crystal, symmetry, theory, result
rubidium potassium platinum oxide (RbK2PtO2), Pnnm, r²SCAN shifted to the HSE06 gap, zero-frequency electronic refractive index 1.89; electronic contribution to the dielectric constant 3.57; n(589 nm) 1.90; birefringence Δn at long wavelengths 0.080; refractive-index anisotropy at 589 nm 0.131; threshold energy for direct absorption of 1 per micrometer 1.69 eV
BaMgO2, P3121, r²SCAN shifted to the HSE06 gap, zero-frequency electronic refractive index 1.80; electronic contribution to the dielectric constant 3.26; n(589 nm) 1.84; birefringence Δn at long wavelengths 0.010; refractive-index anisotropy at 589 nm 0.012; Abbe coefficient 37
aluminum rhodium fluoride (AlRhF6), R-3, r²SCAN shifted to the HSE06 gap, zero-frequency electronic refractive index 1.61; electronic contribution to the dielectric constant 2.59; n(589 nm) 1.63; birefringence Δn at long wavelengths 0.013; refractive-index anisotropy at 589 nm 0.016; Abbe coefficient 44
copper palladium fluoride (Cu2PdF6), C2/c, r²SCAN shifted to the HSE06 gap, zero-frequency electronic refractive index 1.78; electronic contribution to the dielectric constant 3.18; n(589 nm) 1.89; birefringence Δn at long wavelengths 0.236; refractive-index anisotropy at 589 nm 0.334; Abbe coefficient 6.4
lithium cadmium aluminum telluride (LiCd2AlTe4), I-4, r²SCAN+rVV10 shifted to the HSE06 gap, zero-frequency electronic refractive index 2.55; electronic contribution to the dielectric constant 6.50; n(589 nm) 2.80; birefringence Δn at long wavelengths 0.021; refractive-index anisotropy at 589 nm 0.035; threshold energy for direct absorption of 1 per micrometer 2.42 eV
FePtBr6, C2/c, r²SCAN+U+rVV10 shifted to the HSE06 gap, zero-frequency electronic refractive index 2.41; electronic contribution to the dielectric constant 5.80; n(589 nm) 2.85; birefringence Δn at long wavelengths 0.039; refractive-index anisotropy at 589 nm 0.085; threshold energy for direct absorption of 1 per micrometer 2.05 eV
C12H18BrN4O3Re, P-1, r²SCAN+rVV10 shifted to the HSE06 gap, zero-frequency electronic refractive index 1.80; electronic contribution to the dielectric constant 3.23; n(589 nm) 1.84; birefringence Δn at long wavelengths 0.108; refractive-index anisotropy at 589 nm 0.126; Abbe coefficient 25
barium bismuth niobium oxide (Ba2BiNbO6), C2/m, r²SCAN shifted to the HSE06 gap, zero-frequency electronic refractive index 2.26; electronic contribution to the dielectric constant 5.10; n(589 nm) 2.35; birefringence Δn at long wavelengths 0.017; refractive-index anisotropy at 589 nm 0.012; Abbe coefficient 17
lithium barium scandium telluride (LiBaScTe3), Cmcm, r²SCAN+rVV10 shifted to the HSE06 gap, zero-frequency electronic refractive index 2.80; electronic contribution to the dielectric constant 7.81; n(589 nm) 3.32; birefringence Δn at long wavelengths 0.135; refractive-index anisotropy at 589 nm 0.287; threshold energy for direct absorption of 1 per micrometer 1.82 eV
C14H13CoNO7, P-1, r²SCAN+rVV10 shifted to the HSE06 gap, zero-frequency electronic refractive index 1.74; electronic contribution to the dielectric constant 3.03; n(589 nm) 1.78; birefringence Δn at long wavelengths 0.196; refractive-index anisotropy at 589 nm 0.215; Abbe coefficient 27
Tl3BS3, P21/m, r²SCAN shifted to the HSE06 gap, zero-frequency electronic refractive index 2.71; electronic contribution to the dielectric constant 7.33; n(589 nm) 3.10; birefringence Δn at long wavelengths 0.292; refractive-index anisotropy at 589 nm 0.557; threshold energy for direct absorption of 1 per micrometer 2.15 eV
C11H19NO6, P-1, r²SCAN+rVV10 shifted to the HSE06 gap, zero-frequency electronic refractive index 1.59; electronic contribution to the dielectric constant 2.53; n(589 nm) 1.60; birefringence Δn at long wavelengths 0.069; refractive-index anisotropy at 589 nm 0.072; Abbe coefficient 67
potassium sodium beryllium fluoride (KNaBeF4), P21/m, r²SCAN shifted to the HSE06 gap, zero-frequency electronic refractive index 1.36; electronic contribution to the dielectric constant 1.86; n(589 nm) 1.37; birefringence Δn at long wavelengths 0.005; refractive-index anisotropy at 589 nm 0.005; Abbe coefficient 130
lanthanum oxysulfate (La2O2(SO4)), C2/c, r²SCAN shifted to the HSE06 gap, zero-frequency electronic refractive index 1.84; electronic contribution to the dielectric constant 3.38; n(589 nm) 1.86; birefringence Δn at long wavelengths 0.033; refractive-index anisotropy at 589 nm 0.036; Abbe coefficient 58
cesium silver fluoride (CsAgF2), Cmcm, r²SCAN shifted to the HSE06 gap, zero-frequency electronic refractive index 1.65; electronic contribution to the dielectric constant 2.74; n(589 nm) 1.68; birefringence Δn at long wavelengths 0.023; refractive-index anisotropy at 589 nm 0.031; Abbe coefficient 42
K3CaPu2O9, P-3m1, r²SCAN shifted to the HSE06 gap, zero-frequency electronic refractive index 2.13; electronic contribution to the dielectric constant 4.52; n(589 nm) 2.26; birefringence Δn at long wavelengths 0.029; refractive-index anisotropy at 589 nm 0.052; threshold energy for direct absorption of 1 per micrometer 2.51 eV